HSE06 run on iridium sulfide Ir₂S₃ (Pbcn, no. 60) finished: calculated Eg (direct) = 1.83 eV
r2SCAN run on Sr-Ca-Zn compound SrCaZn (P4/nmm, no. 129), (001) surface finished: E_surf = 0.36 J/m²
HSE06 run on MgZr(BO₃)₂ (R3̄, no. 148) finished: κL along a at 300 K (HSE06, BTE) = 9.57 W/(m·K), κph,b (300 K, HSE06 BTE) = 9.57 W/(m·K), c-axis κl at T = 300 K obtained by solving the BTE at the HSE06 level = 7.02 W/(m·K), κ-weighted median phonon MFP (HSE06, BTE, 300 K) = 28.8 nm, average isotopically pure lattice thermal conductivity at 300 K (BTE, HSE06) = 8.99 W/(m·K), relative contribution of four-phonon processes to the scattering of heat-carrying modes at 300 K, from the Boltzmann transport equation with HSE06 = 4.6 %
a photodiode's simulation (drift-diffusion from r2SCAN and HSE06, with an input set by hand) run on LiAgGeF₆ (P3̄1c, no. 163), wavelength: 193, thickness: 2000, diameter: 50, bias: 3, gap: HSE06, bands: semilocal, hole mobility: 0.68 (remark: with an input set by hand) finished: photodiode cut-off frequency = 0.76 GHz, QE at 193 nm = 100 %, bandwidth-efficiency product (BEP) = 0.76 GHz, J_sat = 46.4 A/cm²
r2SCAN run on Sc₃SiN₂ (P6₃/mmc, no. 194), (101̄0) surface finished: work function Φ = 2.85 eV
strained cells' stresses (r2SCAN) run on iron boride FeB₂ (Pnma, no. 62) finished: longitudinal elastic constant cl (input to AMSET) = 667 GPa
r2SCAN run on V₂BC (Cmcm, no. 63) finished: shear modulus G = 194 GPa, elastic modulus = 473 GPa
HSE06 run on calcium magnesium uranium nitride CaMg₂UN₄ (I4/mmm, no. 139) finished: calculated Eg = 2.58 eV